Calculated properties

Task: estimate the PBEsol+DMFT result for VWPt6 [P-6m2].
Answer: largest local d moment surviving at long times in the paramagnet 0.670 Bohr magnetons and max. instantaneous d moment 1.982 Bohr magnetons

Q: What does PBEsol+DMFT give for NiCr2S4 [I4_1/amd]?
A: The largest local d moment surviving at long times in the paramagnet is 2.721 Bohr magnetons and the max. instantaneous d moment is 3.064 Bohr magnetons.

Task: estimate the PBEsol+DMFT result for Sb substituting for Ni (6-fold site) in Ni2Mo3O8 [P63mc] (1 in 4).
Answer: largest local d moment surviving at long times in the paramagnet 1.893 Bohr magnetons and max. instantaneous d moment 1.936 Bohr magnetons

Task: estimate the PBEsol+DMFT result for substitutional antimony on the vanadium site (site 1 of 3) in V5S8 [C2/m] (substitution level 1/10).
Answer: largest local d moment surviving at long times in the paramagnet 2.121 Bohr magnetons and max. instantaneous d moment 2.497 Bohr magnetons

Task: estimate the PBEsol+DMFT result for the (110) surface plane of HfCrFeAl [F-43m] (8.6 Å thick film).
Answer: largest local d moment surviving at long times in the paramagnet 3.472 Bohr magnetons and max. instantaneous d moment 3.713 Bohr magnetons

Task: estimate the PBEsol+DMFT result for substitutional chromium on the gallium site in L12 Fe3Ga [Pm-3m] (substitution level 1/8).
Answer: largest local d moment surviving at long times in the paramagnet 1.786 Bohr magnetons and max. instantaneous d moment 2.371 Bohr magnetons

Task: estimate the PBEsol+DMFT result for NiB [Cmcm].
Answer: largest local d moment surviving at long times in the paramagnet 0.000 Bohr magnetons and max. instantaneous d moment 1.054 Bohr magnetons

Q: What does PBEsol+DMFT give for La5NiTe2 [Pbam]?
A: The largest local d moment surviving at long times in the paramagnet is 0.117 Bohr magnetons, the max. instantaneous d moment is 1.047 Bohr magnetons and the effective mass enhancement is 1.051.

Task: estimate the PBEsol+DMFT result for the (001) surface plane of RbTiSe2 [C2/c] (8.3 Å thick film).
Answer: largest local d moment surviving at long times in the paramagnet 1.097 Bohr magnetons and max. instantaneous d moment 1.693 Bohr magnetons

Task: estimate the PBEsol+DMFT result for the (100) surface of FeCu8 [I4/mmm] (7.6 Å film) (remark: not the ground state).
Answer: largest local d moment surviving at long times in the paramagnet 2.517 Bohr magnetons and max. instantaneous d moment 2.679 Bohr magnetons

Task: estimate the PBEsol+DMFT result for the (001) surface of NbNi2 [I4/mmm] (7.8 Å film).
Answer: largest local d moment surviving at long times in the paramagnet 0.139 Bohr magnetons, max. instantaneous d moment 1.771 Bohr magnetons and effective mass enhancement 1.318

Task: estimate the PBEsol+DMFT result for a slab cut parallel to the (110) plane of MnCoPtGa (thickness ≈ 8 Å).
Answer: largest local d moment surviving at long times in the paramagnet 3.900 Bohr magnetons and max. instantaneous d moment 3.997 Bohr magnetons